Relaxed structures from a DFT study of a free-standing (010) film of 6 cation layers cut from polar orthorhombic (Pca21) ZrO2; polar axis c, 1×2 cell, bare

They can include metastable forms, forms that only their symmetry keeps from distorting, and reference structures, such as a clean host or a free molecule. Many lattices were held, and may come from another functional. Learned potentials proposed many of the starting structures, and made any amorphous part.

A film (48 O and 24 Zr atoms), relaxed in r2SCAN+rVV10:
72
Lattice="5.0847 0 0 0 10.5463 0 0 0 29.7" pbc="T T F"
O 1.794 0.919 7.017
O 4.201 3.345 7.07
O 4.814 8.863 7.314
O 3.669 6.104 7.462
Zr 2.887 2.188 8
Zr 5.015 4.765 8.114
Zr 0.744 10.257 8.213
Zr 3.747 7.729 8.57
O 4.294 0.944 8.826
O 1.62 3.638 8.775
O 2.216 9.094 9.119
O 0.067 6.481 9.572
O 1.892 1.215 9.745
O 4.361 3.879 9.831
O 4.798 9.164 9.967
O 2.668 6.759 10.269
Zr 3.394 0.094 10.64
Zr 0.933 2.818 10.684
Zr 1.096 7.945 10.908
Zr 3.811 5.425 11.199
O 4.726 1.402 11.489
O 2.282 4.014 11.666
O 2.48 9.209 11.805
O 0.27 6.437 12.189
O 2.342 1.188 12.35
O 4.968 3.813 12.456
O 0.093 8.958 12.572
O 2.908 6.243 12.956
Zr 3.821 2.225 13.297
Zr 1.36 4.918 13.491
Zr 1.493 10.149 13.48
Zr 4.203 7.606 13.822
O 0.054 0.971 14.19
O 2.771 3.683 14.359
O 2.828 9.016 14.514
O 0.554 6.431 14.806
O 2.743 1.158 15.005
O 0.322 9.064 15.115
O 0.38 3.871 15.166
O 3.148 6.68 15.592
Zr 4.269 0.042 15.979
Zr 1.844 2.672 16.081
Zr 4.441 5.254 16.3
Zr 1.679 7.903 16.292
O 0.46 1.369 16.854
O 3.019 4.019 17.076
O 2.869 9.434 17.099
O 0.172 6.813 17.434
O 0.326 9.462 17.554
O 2.944 1.558 17.711
O 0.344 4.26 17.929
O 2.512 7.093 18.215
Zr 1.575 0.217 18.567
Zr 4.057 8.419 18.684
Zr 3.958 3.024 18.828
Zr 1.197 5.796 19.139
O 0.393 1.625 19.533
O 2.599 4.355 19.706
O 3.049 9.839 19.677
O 4.683 6.924 20.053
O 0.502 9.459 20.089
O 3.031 1.843 20.464
O 0.001 4.233 20.543
O 2.037 6.675 20.978
Zr 4.4 0.34 21.095
Zr 1.449 2.883 21.246
Zr 3.554 5.364 21.492
Zr 0.46 7.899 21.694
O 0.453 1.526 22.219
O 4.374 9.362 22.368
O 2.505 4.035 22.452
O 4.662 6.49 22.683
